DFT results

BLYP run on LuCuO₂ (No. 166), under biaxial strain of -1% in the (101̄0) plane finished: atomic volume = 15.3 Å3/atom
GGA-PBEsol run on Ru₂PtAl₃ (No. 123) (remark: doubtful) finished: electron-phonon coupling constant λ = 0.234
GGA-PBEsol run on MgCdGe₂As₄ (No. 82), +2% [100] uniaxial strain finished: atomic volume = 24.9 Å3/atom
MACE-MPA-0 (machine-learned potential) run on Sc3Bi2Se (Immm) (remark: without LO-TO splitting) finished: maximum zone-center phonon frequency (no LO-TO splitting) = 200 cm⁻¹